DFT results

We ran r2SCAN + T-matrix and Boltzmann transport on the point defect Ag(Si) in zinc-blende SiC (neutral defect with 3 unpaired electrons, concentration 1 × 10²⁰ cm⁻³, T = 300 K, RTA) (remark: this method missed its lab check; leaves out scattering by the defect's spin or reorientation; may not be converged in the phonon mesh) and found that its phonon frequency (below which 50% of the heat is carried) is 2.6 THz and its phonon mean free path (below which 50% of the heat is carried) is 690 nm.
We ran r2SCAN + T-matrix and Boltzmann transport on the point defect Ca(Si) in zinc-blende GeSi (F4̄3m, No. 216) (1×10²⁰ cm⁻³ of off-center calcium in the -2 charge state, ordered host model, no scattering by free electrons or holes, within the RTA at 300 K) (remark: this method missed its lab check on dopants that give free carriers; the real, disordered material conducts heat much less well) and found that its phonon frequency (below which 50% of the heat is carried) is 1.2 THz and its phonon mean free path (below which 50% of the heat is carried) is 800 nm.
When the point defect Alᵢ in diamond (C) (-1 charge state, 1 × 10²⁰ defects per cm³, at 300 K within the relaxation time approximation, excluding scattering by free carriers) is calculated with HSE06 (partly with r2SCAN force constants) + T-matrix and Boltzmann transport (remark: the same calculation in r2SCAN missed its lab check on dopants that give free carriers; from a small supercell, whose images affect the defect strongly), the phonon frequency (below which 50% of the heat is carried) is 3.8 THz and the phonon mean free path (below which 50% of the heat is carried) is 3100 nm.
When the point defect B(Ga) in ZnInGaO₄ (R3m, No. 160) (ordered crystal model, 1E20/cm3 uncharged defects, 300 K, relaxation-time approx.) is calculated with PBEsol (partly with r2SCAN force constants) + T-matrix and Boltzmann transport (remark: the same calculation in r2SCAN missed its lab check; the real, disordered material conducts heat much less well), the phonon frequency (below which 50% of the heat is carried) is 1.4 THz and the phonon mean free path (below which 50% of the heat is carried) is 260 nm.
When the point defect Co(Mg) in MgO (neutral defect with 3 unpaired electrons, concentration 1 × 10²⁰ cm⁻³, T = 300 K, RTA) is calculated with r2SCAN + T-matrix and Boltzmann transport (remark: this method missed its lab check; leaves out scattering by the defect's spin or reorientation), the phonon frequency (below which 50% of the heat is carried) is 6.5 THz and the phonon mean free path (below which 50% of the heat is carried) is 28 nm.
We ran PBEsol (partly with r2SCAN force constants) + T-matrix and Boltzmann transport on the point defect O(N) in AlN (+1 charge state, 1 × 10²⁰ defects per cm³, at 300 K within the relaxation time approximation, excluding scattering by free carriers) (remark: the same calculation in r2SCAN missed its lab check on dopants that give free carriers; the defect's scattering is probably a little low) and found that its phonon frequency (below which 50% of the heat is carried) is 4.7 THz and its phonon mean free path (below which 50% of the heat is carried) is 310 nm.
We ran PBEsol (partly with r2SCAN force constants) + T-matrix and Boltzmann transport on the point defect Hf(Ga) in beta-Ga₂O₃ (C2/m, No. 12) (octahedral Ga site, +1 charge state, phonon-carrier scattering neglected, defect concentration 1×10²⁰ cm⁻³, 300 K, RTA) (remark: the same calculation in r2SCAN missed its lab check on dopants that give free carriers; the defect's scattering is probably a little low) and found that its phonon frequency (below which 50% of the heat is carried) is 2.0 THz and its phonon mean free path (below which 50% of the heat is carried) is 51 nm.
We ran PBEsol (partly with r2SCAN force constants) + T-matrix and Boltzmann transport on the point defect Se(P) in InP (+1 charge state, 1 × 10²⁰ defects per cm³, at 300 K within the relaxation time approximation, excluding scattering by free carriers) (remark: the same calculation in r2SCAN missed its lab check on dopants that give free carriers; the defect's scattering is probably a little low) and found that its phonon frequency (below which 50% of the heat is carried) is 1.2 THz and its phonon mean free path (below which 50% of the heat is carried) is 340 nm.
When Al on Sn's site in rutile SnO2 (P42/mnm) (charge -1, no free-carrier scattering, 1e20 defects/cm³, 300 K, relaxation-time approximation) is calculated with HSE06 (partly with r2SCAN force constants) + T-matrix and Boltzmann transport (remark: the same calculation in r2SCAN missed its lab check on dopants that give free carriers; the defect's scattering is probably a little low), the phonon frequency (below which 50% of the heat is carried) is 2.7 THz and the phonon mean free path (below which 50% of the heat is carried) is 85 nm.
We ran PBEsol (partly with r2SCAN force constants) + T-matrix and Boltzmann transport on Co on Si's site in diamond cubic Si (Fd-3m) (neutral, 1 unpaired electron, 1e20 defects/cm³, 300 K, relaxation-time approximation) (remark: the same calculation in r2SCAN missed its lab check; leaves out scattering by the defect's spin or reorientation; rough, as its electronic state depends on the k-points) and found that its phonon frequency (below which 50% of the heat is carried) is 3.5 THz and its phonon mean free path (below which 50% of the heat is carried) is 77 nm.
We ran r2SCAN + T-matrix and Boltzmann transport on the point defect Fᵢ in c-BN (-1 charge state, 1 × 10²⁰ defects per cm³, at 300 K within the relaxation time approximation, excluding scattering by free carriers) (remark: this method missed its lab check on dopants that give free carriers; the defect's scattering is probably a little low) and found that its phonon frequency (below which 50% of the heat is carried) is 5.6 THz and its phonon mean free path (below which 50% of the heat is carried) is 520 nm.
When the point defect Sr(Al) in alpha-Al₂O₃ (charge state -1, off-center Sr, free-carrier scattering neglected, defect concentration 1×10²⁰ cm⁻³, 300 K, RTA) is calculated with r2SCAN + T-matrix and Boltzmann transport (remark: this method missed its lab check on dopants that give free carriers; the defect's scattering is probably a little low), the phonon frequency (below which 50% of the heat is carried) is 4.4 THz and the phonon mean free path (below which 50% of the heat is carried) is 42 nm.
We ran PBEsol (partly with r2SCAN force constants) + T-matrix and Boltzmann transport on the point defect N(P) in cubic BP (1e20 neutral defects per cm³ at 300 K, in the relaxation time approximation) (remark: the same calculation in r2SCAN missed its lab check) and found that its phonon frequency (below which 50% of the heat is carried) is 4.6 THz and its phonon mean free path (below which 50% of the heat is carried) is 820 nm.